Computed values

thermal ALD of CuAl2 on Al/Cu-terminated θ-CuAl2(101) from [Cu(iPr-amd)]2, then Al(CH3CH(CH2)CH3)3, doses: 10 Pa for 2 s then 100 Pa for 10 s, with 5 s purges, iPr-amd: N,N'-diisopropylacetamidinate by a mean-field microkinetic model on r²SCAN+rVV10//rev-vdW-DF2 (worse than guessing on published processes) (remark: this model missed its lab check; growth from the precursor alone may be false; the precursor already loosens a ligand as it lands; the model has no sink for the precursor's carbon, so any that stays limits growth; saturation is unsure, as dense layers rebuild the surface; growth, off the film's composition, with solid C favoured; the amount may depend on the film's assumed reach; the co-reactant alone keeps depositing its own metal) => net Al loading per cycle at T = 100 °C 1.5 atoms/nm², net Cu loading per cycle at T = 100 °C 3.4 atoms/nm²
thermal ALD of NiAl on Al-terminated NiAl(100) from Ni(tmeda)Cl2, then Al(CH3)3, doses: 10 Pa for 2 s then 100 Pa for 10 s, with 5 s purges, tmeda: tetramethylethylenediamine by a mean-field microkinetic model on r²SCAN+rVV10//rev-vdW-DF2 (worse than guessing on published processes) (remark: this model missed its lab check; growth from the precursor alone may be false; the precursor already loosens a ligand as it lands; the model has no sink for the precursor's carbon, so any that stays limits growth; the precursor may be bound too weakly, as this method favours another spin; saturation is unsure, as dense layers rebuild the surface; the cycles deposit an excess of the co-reactant's metal, with solid C favoured; the co-reactant alone keeps depositing its own metal) => net Al loading per cycle at T = 400 °C 66 atoms/nm², net Ni loading per cycle at T = 400 °C 0.00 atoms/nm²
thermal ALD of CuAl on Al/Cu-terminated η2-CuAl(001) (axes b < c < a) from Cu(hfac)2, then AlH3(N(CH3)3), doses: 10 Pa for 2 s then 100 Pa for 10 s, with 5 s purges, hfac: hexafluoroacetylacetonate by a mean-field microkinetic model on RPBE//rev-vdW-DF2 (worse than guessing on published processes) (remark: this model missed its lab check; the precursor already loosens a ligand as it lands; the model has no sink for the precursor's carbon, so any that stays limits growth; some by-products' volatility is assumed; saturation is unsure, as dense layers rebuild the surface; the cycles deposit an excess of the co-reactant's metal, off the film's composition; the co-reactant alone keeps depositing its own metal) => net Al loading per cycle at T = 400 °C 3.8e+06 atoms/nm², net Cu loading per cycle at T = 400 °C 0.49 atoms/nm²